{"formula": "cubic Mo3Zn2N", "sg": "P4_132", "xc": "r²SCAN", "net magnetic moment [μB per atom]": 0.00}